Crystal & Space group & System & Method & Remark & Result \\
\hline
HfZrO4 & Pc & La on Zr's site next to a vacancy of O, on the O site with 1 Hf + 2 Zr neighbours at a mean 2.11 Å, net spin 1 μB at charge -2 and 0 μB at charge -3 & r2SCAN meta-GGA & one charge is never the lowest (negative U); this method missed its lab check & (2-/3-) triple acceptor level above the valence band 4.39 eV; (2-/3-) triple acceptor level below the conduction band 0.08 eV \\
quartz-type GeO$_2$ & - & vacancy on the Ge sublattice, total magnetic moment 0 μB for q = 0 and 1 μB for q = -1, metastable configuration at q = 0 & DD-r2SCAN & it has rearranged away from the named sites; one charge is never the lowest (negative U) & (0/1-) acceptor level above the valence band 4.29 eV; (0/1-) acceptor level below the conduction band 3.54 eV \\